Compound, Symmetry, System, Method, Remark, Result
hexagonal NaBeSb (sodium beryllium antimonide), P6_3/mmc, "(11-20) face, 4.1 Å film", DFT-PBEsol, -, surface energy σ 0.71 J/m2
rhombohedral ordered HgSe0.5Te0.5, R3m, "neutral Te_Se (site 2 of 2), 32-atom cell", r2SCAN0, "doubtful: the k-mesh, or the interpolation on it, may be too coarse", calculated widest DOS gap near the Fermi level EF 0.326 eV; calculated energy of the lowest unoccupied state relative to the highest occupied state 0.326 eV
Ti2Ni2Al, P4/mbm, "Ag substituting for Ni, 1 in 12", DFT-HSE06, -, density of states N(E) averaged over approximately EF ± 0.4 eV 0.445 states/eV per atom
trigonal AlB2P3, P3m1, -, DFT-r2SCAN, -, unit-cell parameter a 3.386 Å; length of lattice vector c 17.37 Å